Simulation summary

Formula; Space group; Case; Theory; Remark; E_f [eV]
TaWSi4; C2/m; neutral silicon-on-tungsten antisite (Si_W), 36-atom cell, chemical potentials of the pure elements; r2SCAN+SOC; doubtful: it includes the strain energy of another functional's geometry; 4.18
LaIrSi3; I4mm; neutral vacant iridium site (Va_Ir), 25-atom cell, chemical potentials of the pure elements; DFT-PBE; -; 3.64
Mg4SnSi3N8; C2; neutral vacant magnesium site (Va_Mg) (site 3 of 3), 32-atom cell, chemical potentials of the pure elements; DFT-PBE; -; 5.97
InGaN2; P3m1; neutral N vacancy (next to 1 Ga and 3 In), 36-atom cell, from the pure elements; r2SCAN+D4; doubtful: it includes the strain energy of another functional's geometry; 2.01
WSiC2; P63mc; neutral vacant tungsten site (Va_W), 32-atom cell, chemical potentials of the pure elements; PET-OMat-S (machine-learned potential); -; 2.41
Ge2Si5; Cm; neutral vacant germanium site (Va_Ge) (site 3 of 4), 42-atom cell, Si-rich growth conditions; MACE-MPA-0 (machine-learned potential); -; 2.35
SrAg2Sn2; I4/mmm; neutral strontium-on-tin antisite (Sr_Sn), 25-atom cell, chemical potentials of the pure elements; DFT-PBE; -; 0.55
TeSe; P2; neutral vacant selenium site (Va_Se) (next to 1 Se and 1 Te), 24-atom cell, Se-rich growth conditions; rVV10; doubtful; 1.06
rutile SnO2; P42/mnm; neutral O interstitial, 24-atom cell, Sn-rich; PBEsol+D3(BJ); doubtful: it includes the strain energy of another functional's geometry; 4.60
Ag2AlGaTe4; I-4; neutral aluminum self-interstitial (Al_i), 32-atom cell, chemical potentials of the pure elements; DFT-PBEsol; -; 1.58
Mo3SSe3Te2; -; neutral vacant selenium site (Va_Se) (site 2 of 3) in a sheet, 27-atom cell, chemical potentials of the pure elements; DFT-PBEsol; -; 2.84
Ga2SbAs; P-4m2; neutral Ga vacancy (next to 4 As), 24-atom cell, from the pure elements; DFT (LDA); -; 3.07